Zn(C) in 4H-SiC (4H polytype, hexagonal (h) C site, charge -1, 1 unpaired electron) was studied in PBEsol (partly with r2SCAN force constants) + T-matrix (remark: not checked against measurements; the defect's scattering is probably a little low; a charged defect's resonance can depend on the cell's size; leaves out scattering by the defect's spin or reorientation; rough, as its electronic state depends on the k-points; sensitive to a small gap between the defect's levels), where its lowest phonon resonance frequency (sharp or broad resonance) in the scattering phase shifts equals 3.5 THz.
C(O) in alpha-Al₂O₃ in No. 167 (charge -1, 1 unpaired electron) was studied in HSE06 (partly with r2SCAN force constants) + T-matrix (remark: not checked against measurements; the defect's scattering is probably a little low; a charged defect's resonance can depend on the cell's size; leaves out scattering by the defect's spin or reorientation), where its lowest phonon resonance frequency (sharp or broad resonance) in the scattering phase shifts equals 7.7 THz.
Co(In) in ZB InAs (charge -1, 3 unpaired electrons) was studied in r2SCAN + T-matrix (remark: not checked against measurements; the defect's scattering is probably a little low; a charged defect's resonance can depend on the cell's size; leaves out scattering by the defect's spin or reorientation; the host's gap nearly or wholly closes in this functional), where its lowest phonon resonance frequency (sharp or broad resonance) in the scattering phase shifts equals 1.9 THz.
C(Al) in 2H-AlN (charge -1, C relaxed off the site) was studied in PBEsol (partly with r2SCAN force constants) + T-matrix (remark: not checked against measurements; the defect's scattering is probably a little low; a charged defect's resonance can depend on the cell's size), where its lowest phonon resonance frequency (sharp or broad resonance) in the scattering phase shifts equals 6.0 THz.